Calculated properties

## α-quartz GeO₂, titanium-for-germanium substitution (Ti_Ge), charge +1, spin 1/2, about C1 symmetry, nucleus: Ti with 4 O at 1.76 to 1.99 Å, part of the defect, 1.99 Å from the atom with the most spin
HSE06 hybrid DFT results
remark: a lower, rearranged state exists
net spin on the atom (in its Voronoi cell): -0.041 electrons
net s spin on the atom (in its PAW sphere): -0.003 electrons
net p spin on the atom (in its PAW sphere): -0.003 electrons
net d spin on the atom (in its PAW sphere): -0.041 electrons

## WC (space group No. 187), bismuth diffusion by exchange with a vacancy, C-site substitutional–vacancy pair, vacancy also on the C site
optB86b-vdW on r2SCAN geometries results
remark: not checked against measurements
solute-vacancy binding energy (positive if they attract): 0.33 eV

## the aqueous conversion of [Ni(NH2OH)(OH)(H2O)4]⁺ (octahedral, triplet, ligand bound by 1 amine N, protonated at O on N) to [Ni(NH2OH)(OH)(H2O)4]⁺ (octahedral, triplet, ligand bound by 1 O on N, protonated at amine N), ligand, in any protonation state: hydroxylamine
LC-ωPBE-D3(BJ)/SMD//B3LYP-D4 with no outer waters results
remark: not checked against measurements
standard Gibbs energy change at 25 °C: 24.4 kJ/mol

## silicon–chlorine bond cleavage by HF in aqueous media on a halogen-etched silicon surface modeled as a Si(SiH₃)₃–Cl cluster, 6 additional explicit water molecules, 1 M etchant, associative mechanism
LC-ωPBE-D3(BJ)/SMD//B3LYP-D4 results
remark: this method missed its lab check; rough, as its top isn't a saddle
Gibbs energy barrier at 25 °C (largest rise from the reactants or any minimum reached first): 36.5 kJ/mol
log10 of the Eyring rate per bond in s⁻¹ (25 °C, 1 mol/L of etchant): 6.4

## near-interface C_O plus H in an a-SiO₂/a-InGaZnO₄ stack, a-SiO₂ side of interface 1, d = 1.2 Å
HISS results
remark: one site in one model; not checked against measurements
binding energy (positive if bound) relative to a free H atom (charge 0 before and after): 4.27 eV
binding energy (positive if bound) relative to a free H atom (charge -1 before and after): 4.55 eV

## m-ZrO₂ (111) slab in vacuum (P21/c, 6 cation layers), clean surfaces, 1 substitutional Si for Zr in a 49 Å² lateral cell, dopants in the outermost cation layer
r2SCAN+rVV10 results
remark: not checked against measurements
mean change on doping in the bond vectors of cation layer 1 (counted from the face near the dopants): 0.61 Å
mean change on doping in the bond vectors of cation layer 2 (counted from the face near the dopants): 0.15 Å
mean change on doping in the bond vectors of cation layer 3 (counted from the face near the dopants): 0.06 Å
mean change on doping in the bond vectors of cation layer 4 (counted from the face near the dopants): 0.03 Å
mean change on doping in the bond vectors of cation layer 5 (counted from the face near the dopants): 0.01 Å
mean change on doping in the bond vectors of cation layer 6 (counted from the face near the dopants): 0.01 Å

## free-standing (001) slab of polar orthorhombic (Pca21) Hf₀.₅Zr₀.₅O₂ with 4 cation layers, polar c axis, layer-by-layer Hf/Zr ordering, 2 adsorbed H₂O per face per 26 Å² surface unit cell
one-shot HSE06 on r2SCAN+rVV10 orbitals and geometries results
remark: not checked against measurements; it may have no barrier to the lower form; sensitive to the arrangement of H; only metastable; the k-mesh can miss a band edge
ionisation energy (polarization's positive face): 5.32 eV
ionisation energy (polarization's negative face): 5.89 eV
electron affinity (polarization's positive face): 0.53 eV
electron affinity (polarization's negative face): 1.10 eV
computed band gap (counting any surface states): 4.79 eV

## MgZnSe2 (space group P-4m2), Sr on Mg's site, an ordered alloy
r2SCAN+rVV10 results
distance from the Sr atom to its nearest neighbour, Se (charge +1): 2.89 Å
displacement of the Sr atom from the lattice site (charge +1): 0.36 Å

## amorphous indium gallium zinc oxide with an atomic ratio of In:Ga:Zn = 1:4:1, O atom (of a hydroxyl; neighbours Ga at 1.93 Å (which has 4 O), In at 2.21 Å (5 O); H at 0.974 Å; 0.97 Å from the defect) at interstitial H (charge +1; as a hydroxyl; nearest metals Ga at 2.4 Å, Ga at 2.6 Å, In at 2.6 Å, Zn at 2.8 Å and In at 3.3 Å)
LAK ΔSCF on r2SCAN geometries results
remark: a learned potential made the glass; includes a lasting rearrangement of the glass; without the cell's charged background, about 0.2 eV higher per unit of positive charge
core-level O 1s binding-energy shift (relative to its element's mean in the defect-free film): 1.72 eV

## 4H-SiC, phosphorus-beryllium pair (P_C–Be_Si), 4H polytype, charge 0, spin 1/2, on the hexagonal site of Si and the quasi-cubic site of C, about C1 symmetry, nucleus: P with 1 Be at 2.12 Å and 3 Si at 2.16 to 2.17 Å, part of the defect and with the most spin
r2SCAN on HSE06 geometries results
remark: the isotropic part lacks core polarization
isotropic ³¹P hyperfine coupling a: 400 MHz
axial ³¹P hyperfine coupling b (A∥ = a + 2b): 94.5 MHz

## adsorbate-free m-HfO₂(-111), etch step F2(g) → F (on 1 Hf) + F (on 2 Hf), with the surface's O-Hf and O-O formed, and Hf-O parted (F2 breaking its F-F bond), A = 1.31 nm² per surface cell
rev-vdW-DF2//r2SCAN+rVV10 results
remark: not checked against measurements; other bonds change too
reaction energy (from the separated reactants to the product): -3.18 eV

## amorphous indium gallium zinc oxide with an atomic ratio of In:Ga:Zn = 3:1:1, O atom (neighbours Ga at 1.94 Å (which has 4 O), Zn at 2.06 Å (4 O), In at 2.20 Å (5 O), In at 2.40 Å (5 O); 2.63 Å from the defect) at an O vacancy (charge +2; the missing O was bonded to 3 In; nearest metals In at 2.2 Å, In at 2.5 Å, In at 3.1 Å, Ga at 3.5 Å and In at 3.5 Å), 1 eV broadening, energies calibrated against the measured ZnO peak
r2SCAN with a full core hole results
remark: such values missed their lab check; a learned potential made the glass
onset of the O K-edge absorption (where the cross-section reaches 0.25 Mb): 531.40 eV
centroid of the O K-edge absorption (over 528 to 548 eV): 538.28 eV
peak energy of the O K-edge absorption (1st of 2 peaks): 534.1 eV
peak energy of the O K-edge absorption (2nd of 2 peaks): 538.3 eV